According to PET-OMat-S (machine-learned potential), HfZr2NbN4 (P4/mmm) has a B0 of 252 GPa.
At the PET-OMat-S (machine-learned potential) level, the ruthenium tantalum niobium carbide Ru₂TaNbC₃ (P1̄, triclinic) shows a speed of sound (shear waves, polycrystal) of 3.252 km s⁻¹ and a Debye temperature from elastic constants of 469.0 K.
At the r2SCAN level, an intermetallic Pd₅Ag₃(110) slab (Fmmm, orthorhombic) (9.1 Å thick film) shows a density of states N(E) averaged over approximately EF ± 0.2 eV of 0.745 states/eV per atom.
At the HISS level, an intermetallic MgHfZrPd(110) slab (P4mm, tetragonal) (13.8 Å thick film) shows a calculated electronic band gap of 0.00 eV.
At the Stillinger-Weber (force field) level, HgZn₄S₃Se₂ (Imm2, orthorhombic) (remark: without LO-TO splitting) shows a top zone-centre optical mode of 448 cm^-1.
According to rev-vdW-DF2, an intermetallic Nb₂W₅(101̄1) slab (R3̄m, rhombohedral) (7.6 Å thick film) has a density of states N(E) averaged over approximately EF ± 0.2 eV of 0.912 states/eV per atom.
At the SOGGA level, ScSeS (P1̄, triclinic) (remark: doubtful: it includes the strain energy of another functional's geometry) shows a heat of formation of -1.50 eV/atom.
At the HSE06 level, an intermetallic IrPt₈(100) slab (I4/mmm, tetragonal) (8.3 Å thick film) shows a work function of 5.57 eV.
At the HSE06 level, an intermetallic Sr₃PdSn₃Bi₂(101̄0) slab (P6̄2m, hexagonal) (21.2 Å thick film) (remark: doubtful: it includes the strain energy of another functional's geometry) shows a γ_surf of 0.39 J m-2.
According to HSE06, a neutral Ga vacancy (V(Ga)) (site 3 of 3) in intermetallic Y₂Ir₃CoGa₄ (P4̄m2, tetragonal) (simulation box of 30 atoms) has a density of states N(E) averaged over approximately EF ± 0.4 eV of 0.369 states/eV per atom.
At the PBEsol level, Ba₃In₂O₅Te (P4/mmm, tetragonal) shows a cell volume per atom of 19.3 A^3/atom.
At the AM05 level, a (001) film of intermetallic In₆GaBi₂ (~8 Å thick, indexed on the ordered crystal's axes, outermost In replaced by Hg) shows a work function of 3.80 eV.